Calculated properties

r2SCAN gives orthorhombic La₂PtSi [#38] a mean Bader basin volume (La) of 23.6 Å³, a mean Bader basin volume (Pt) of 30.2 Å³ and a mean Bader basin volume (Si) of 26.3 Å³.

r2SCAN predicts that monoclinic As₂GePSc₄ [#10] has a states at the Fermi level of 0.27 per eV per atom.